Simulation summary

amorphous InGaZnO4 of low density (5.24 g/cm³), Zn atom (bonded to 4 O; 2.44 Å from the defect) at interstitial H (charge -1; as a hydroxyl; nearest metals Zn at 2.4 Å, In at 2.7 Å, Zn at 2.8 Å, In at 2.9 Å and In at 2.9 Å)
functional: r2SCAN
remark: not checked against measurements; a learned potential made the glass; it may ionize in a larger cell; metals trap two of the electrons, and in HSE06 such forms are almost never as stable as charge +1; without the cell's charged background, about 0.2 eV higher per unit of positive charge; with the core hole its sign may differ
initial-state Zn 1s core-level binding energy shift relative to the Zn average in the defect-free film: -0.08 eV
ΔE_B(Zn 1s, initial state) with respect to the same site in the defect-free cell: 0.10 eV